* trigonal Mo₂Ru₂CN₃ (P3m1), at 8 GPa: PET-OMAD-S (machine-learned potential) mean atomic volume 10 Å3/atom
* orthorhombic Ga₂AlAs₃ (Imm2), +1% biaxial strain in the (001) plane: PBEsol electron band mass 0.05 m₀
* monoclinic ScAlO₃ (C2/m): PBE calculated band-gap energy 4.2 eV
* Ruddlesden–Popper Na₂La₂Ti₃O₁₀: r2SCAN electron band mass 0.64 m₀
* Sb2Se3 (Pnma), -1.5% uniaxial strain along [001], other dimensions held: PBE+D3(BJ) (remark: doubtful: the k-points may have missed a band edge, or a crossing of bands) electron band mass 0.16 m₀ [measured: unstrained Sb2Se3 (Pnma): electron mass 2.2 m_e]
* monoclinic MgZnSi₂N₄ (P2₁), -1.5% uniaxial strain along [001]: PBE mean atomic volume 11 Å3/atom
* CoPd2Ni (P4/mmm), +3% biaxial strain in the (110) plane, other dimensions held: LDA N(E) within ~0.2 eV of EF 1.732 states/eV per atom, spin polarisation in the vicinity of the Fermi level -80.17 %, maximum atom-resolved spin moment 1.988 Bohr magnetons
* tetragonal TiMoN (I4̄m2): PET-OMAD-S (machine-learned potential) energy relative to the ordered Imma structure 12.07 meV/atom
* sphalerite-type CdSe: PBE Voigt–Reuss–Hill shear modulus 15.15 GPa, Young's modulus (Voigt–Reuss–Hill average) 40.84 GPa, C11 56.62 GPa, C12 39.05 GPa, C44 21.81 GPa [measured: CdSe (F-43m): Young's modulus 53 GPa (film, on GaSb (211)B substrate, nanoindentation); CdSe (P63mc): shear modulus 15.3 GPa]
* rhombohedral ordered Sc₀.₅Al₀.₅N (R3̄m): PBEsol enthalpy of formation -1.7 eV per atom
* BAlNP (R3m), +2% biaxial strain in the (0001) plane: HSE06@PBE calculated band-gap energy 1.8 eV
* Sb₂Se₂Te, two-dimensional structure, +1.5% uniaxial strain in its plane, at right angles to a shortest lattice vector: PBE (remark: doubtful) mh* (harmonic average over directions) 0.752 m₀
* orthorhombic NaYIr₅Ag₅ (Cmm2), at 6 GPa: r2SCAN+SOC N(E) within ~0.4 eV of EF 0.573 states/eV per atom
* cubic Fe₅Co₃ (Im3̄m), +3% biaxial strain in the (111) plane: EAM (force field) mean atomic volume 12 Å3/atom
* monoclinic ordered Sn₀.₅Si₀.₅O₂ (C2), +1.5% uniaxial strain along [010], other dimensions held: PBE mh* (harmonic average over directions) 1.918 m₀, ΔE vs. the undeformed cell 0.454 meV/atom, uniaxial stress σ (positive in tension) 0.880 GPa
* trigonal ZrSi₂C₃ (P3m1): PET-MAD-S 1.6 (machine-learned potential) incompressibility 174 GPa